r2SCAN with spin–orbit coupling run on C24H26Cl2N4O12 [P2/c] finished: VB spin splitting = 0.00 meV, valence-band linear Rashba/Dresselhaus spin-splitting coefficient = 0.00 eV Å, conduction band spin-splitting energy = 0.00 meV, spin-splitting coefficient αCB = 0.00 eV Å
r²SCAN run on FeV3S6 [P6322] finished: PDOS(EF) of iron 3d orbitals per eV per atom of Fe = 0.49, PDOS(EF) of vanadium 3d orbitals per eV per atom of V = 0.96, PDOS(EF) of sulfur 3p orbitals per eV per atom of S = 0.098
r²SCAN run on tetragonal MnNiIr2 [P4/mmm, tetragonal] (remark: metallic, and in good metals electrons carry most of the heat) finished: bulk-to-shear modulus ratio = 1.83, longitudinal sound velocity vL = 5.35 km/s, speed of sound (transverse waves) = 3.01 km/s, Debye-averaged speed of sound = 3.35 km/s, Debye temperature θD = 424 K, amorphous limit of the lattice thermal conductivity = 1.1 W/(m K)
r2SCAN+rVV10 shifted to the HSE06 gap run on orthorhombic Rb2CuBr2Cl2 [Cmce, orthorhombic] finished: theoretical energy difference ΔE (absorption onset minus band gap) = 0.28 eV, direct absorption onset at α = 10 μm⁻¹ = 2.84 eV, direct absorption coefficient at 589 nm = 0.00 per μm, maximum theoretical PV efficiency for a 0.5-micrometer-thick absorber (direct absorption only) = 9.8 %
r²SCAN run on Sc5Mg [P4/mmm] finished: avg. Bader vol. (Sc) = 22.5 Å³, avg. Bader vol. (Mg) = 28.1 Å³
r2SCAN+rVV10 run on monoclinic Sc(ClO4)2(OH)·H2O [P21/c, monoclinic] finished: modulus of rigidity = 12.2 GPa, tensile modulus = 30.8 GPa, Poisson's ratio = 0.26, calculated density = 2.53 g cm⁻³, bulk modulus (K) = 17.9 GPa, elastic anisotropy index Aᵁ = 1.5
r2SCAN+rVV10 run on monoclinic C6H8CoO4 [C2/c, monoclinic] finished: site-projected magnetic moment of Co = 2.55 Bohr magnetons
r2SCAN+rVV10 run on monoclinic AlIrCl6 [C2, monoclinic] finished: electron effective mass m* = 3.80 mₑ